Computed values

double perovskite Ba2MnMoO6 (Fm-3m) by DFT-r2SCAN => ρ 6.32 g/cc, ΔE vs. competing phases -17 meV per atom, E_coh 5.68 eV/atom
paramelaconite (Cu4O3) by DFT-r2SCAN => ρ 6.06 g/cc, ΔE vs. competing phases 13 meV per atom, E_coh 4.09 eV/atom; vs experiment: density 6.04 g/cm³ (paramelaconite, tetragonal)
FeAlGe (Fddd) by DFT-r2SCAN => ρ 6.04 g/cc, ΔE vs. competing phases 136 meV per atom, E_coh 4.07 eV/atom, DOS at the Fermi level 0.42 per eV per atom
VFeCoSi (F-43m) by DFT-r2SCAN => ρ 7.27 g/cc, ΔE vs. competing phases 33 meV per atom, E_coh 5.10 eV/atom, DOS at the Fermi level 0.29 per eV per atom